Formula  Case  Theory  Remark  Result
the gas-phase protolysis BBr3 + CH3CH(CH3)OH → BBr2OCH(CH3)2 + HBr  -  transition-state theory with Eckart tunneling on PBE0-D3(BJ)//ωB97X-D3(BJ)  the same calculation in ωB97M-V missed its lab check on rates  log₁₀ of the second-order rate constant (cm³ molecule⁻¹ s⁻¹) in the infinite-pressure limit at 100 °C -14.7; log₁₀ of the second-order rate constant (cm³ molecule⁻¹ s⁻¹) in the infinite-pressure limit at 200 °C -14.8; log₁₀ of the second-order rate constant (cm³ molecule⁻¹ s⁻¹) in the infinite-pressure limit at 300 °C -14.9; log₁₀ of the second-order rate constant (cm³ molecule⁻¹ s⁻¹) in the infinite-pressure limit at 400 °C -14.9
ferroelectric lithium tantalate  interstitial platinum (Ptᵢ)  HSE06  -  r_min(Pt–O), charge state q = 0 1.96 Å; r_min(Pt–O), charge state q = -1 1.94 Å; r_min(Pt–O), charge state q = -2 2.19 Å
SiMe3(NMe2) adsorbed on bare tetragonal SrTiO3(001), SrO-ended  undissociated, 0.83 molecules/nm²  r2SCAN+rVV10  not checked against measurements; the real surface's reconstruction is left out  E_slab+ads − E_slab − E_ads,free -1.05 eV
bulk CdTe (F-43m) in which 3.12% of the tellurium sites are occupied by bromine (impurity density 4.5×10²⁰ cm⁻³)  ordered doping with neutral centers, lattice parameters constrained to undoped r2SCAN+rVV10 values, excluding spin-orbit coupling  LAK on r2SCAN geometries  not checked against measurements  n/ND 1